Calculated properties

CrMnCoO4 [P4_122] (at a temperature of 300 K) was studied in r²SCAN+U, where its lattice thermal conductivity κL equals 32 W m-1 K-1, its monoisotopic lattice thermal conductivity equals 33 W m-1 K-1, its lattice thermal conductivity at a grain size of 100 nm equals 14 W m-1 K-1, its phonon thermal diffusivity Dph equals 11 mm²/s, its heat capacity at constant volume (Cv) equals 2.92 MJ/(m³ K) and its heat-capacity-weighted phonon–phonon linewidth in per cent of frequency equals 0.51.
MgCu2SiTe4 [I-42m] (at a temperature of 300 K) was studied in r²SCAN+rVV10, where its lattice thermal conductivity κL equals 6.1 W m-1 K-1, its monoisotopic lattice thermal conductivity equals 6.2 W m-1 K-1, its lattice thermal conductivity at a grain size of 100 nm equals 2.9 W m-1 K-1, its phonon thermal diffusivity Dph equals 4.3 mm²/s, its heat capacity at constant volume (Cv) equals 1.42 MJ/(m³ K) and its heat-capacity-weighted phonon–phonon linewidth in per cent of frequency equals 1.3.
calcium manganese oxide [R-3] (at a temperature of 300 K) was studied in r²SCAN+U, where its cubic-to-harmonic force ratio in percent at classical thermal displacements equals 14, its % of heat-carrying phonon scattering from 4ph processes equals 3 and its percent of lattice heat conduction due to interband phonon tunneling equals 4.
tetragonal bismuth(III) oxychloride [P4/nmm] was studied in r²SCAN+rVV10 and r²SCAN, where its main Raman peak position equals 149 cm-1, its percent area of the most intense Raman band equals 52, its scattering efficiency of the strongest Raman line equals 790 ×10⁻⁹ per cm per sr, its differential Raman cross section per unit volume summed over all lines equals 1500 ×10⁻⁹ per cm per sr and its orientationally averaged clamped-ion permittivity equals 5.57.